DFT-PBEsol run on amorphous SiO2 with 4.1 OH/nm², band of the symmetric C-H stretch of CH3 bonded to C (mixed with the symmetric C-H stretch of CH2 bonded to two C; one mode per cell) at the reacting site before the step O-H* + O-Si(nPr)Cl2* → (O)2Si(nPr)Cl* + HCl (earlier: Si(nPr)Cl3 binds at O-H and loses Cl as HCl), supercell cross-section 1.5 nm² (remark: one small patch, and a learned potential made the glass) finished: mean length of the stretching bonds = 1.103 Å
r2SCAN+rVV10 run on amorphous InGaZnO4 with 6.9 OH/nm², band of the symmetric Sn-C stretch of CH3 bonded to Sn (one mode per cell) at the reacting site before the step O-SnMe3* + H2O → O-SnMe2(OH)* + CH4 (earlier: SnMe4 binds at O-H and loses Me as CH4), supercell cross-section 1.2 nm² (remark: one small patch, and a learned potential made the glass) finished: mean length of the stretching bonds = 2.143 Å, Cartesian force constant between the bond's two atoms (along the bond) = 10.8 eV/Å²